Computed values

amorphous InGaZnO4, O atom (bonded to 2 In and 1 Zn; to 3 In without the defect; 3.43 Å from the defect) at an O vacancy holding two H (charge 0; as two H on metals; the missing O was bonded to 1 In, 1 Ga and 1 Zn; nearest metals Ga at 1.8 Å, Zn at 2.2 Å, In at 2.3 Å, Zn at 2.8 Å and Ga at 3.6 Å) / r²SCAN (remark: not checked against measurements; a learned potential made the glass; includes a lasting rearrangement of the glass; with the core hole its sign may differ) / initial-state ΔBE(O 1s) vs. the O mean in the defect-free film -0.13 eV / initial-state oxygen 1s core-electron binding energy minus that of the same atom without the defect -0.10 eV